DFT results

r2SCAN run on cubic TiRuRhGa [F-43m] finished: real part of the dielectric constant at a wavelength of 633 nm = 16, imaginary part of the dielectric function at 633 nm = 26
r2SCAN run on Ni2Ga [P63/mmc] finished: real part of the dielectric constant at a wavelength of 633 nm = -7.0, imaginary part of the dielectric function at 633 nm = 12
r2SCAN run on orthorhombic Y2AuAs [Cmcm] finished: real part of the dielectric constant at a wavelength of 633 nm = 6.6, imaginary part of the dielectric function at 633 nm = 8.8
r²SCAN+rVV10 run on rhombohedral Hf2PS2 [R-3m] finished: real part of the dielectric constant at a wavelength of 633 nm = 1.6, imaginary part of the dielectric function at 633 nm = 16